Simulation summary

V6MoS14 (space group P63/m) | r2SCAN+D4 | ΔHf -1.03 eV per atom
Ti29N31 (space group P4/mmm, #123) | r2SCAN meta-GGA | magnetic moment 0.00 μB/atom